RhZn4 (space group I4/m), (121) surface by r2SCAN meta-GGA -> surface formation energy 1.16 J/m²
Cu3SiSe4 (space group I-42m), (101) surface by r2SCAN meta-GGA -> surface formation energy 0.46 J/m²
BaNb2O6 (space group C2221), (130) surface by r2SCAN meta-GGA -> surface formation energy 1.00 J/m²
Ca2Au10Bi3 (space group R3m), (01-12) surface by r2SCAN+rVV10 -> surface formation energy 1.03 J/m²